According to PBEsol, NiAuSn (space group I4/mmm, #139) (+1.5% [100] uniaxial strain) (remark: without LO-TO splitting) has an ω$_{max}$(Γ) of 203 1/cm.
According to PET-OMat-S (machine-learned potential), IrCoSi2 (space group Pmn21) (remark: without LO-TO splitting) has an ω$_{max}$(Γ) of 474 1/cm.
At the PBEsol level, Rb2HgF5 (space group P4/mmm) (remark: without LO-TO splitting) shows an ω$_{max}$(Γ) of 450 1/cm.
According to PBEsol, CoPtF$_{6}$ (space group R$\bar{3}$, #148) (+1.6% (10$\bar{1}$0) biaxial strain, out-of-plane dimension fixed) (remark: without LO-TO splitting) has an ω$_{max}$(Γ) of 542 1/cm.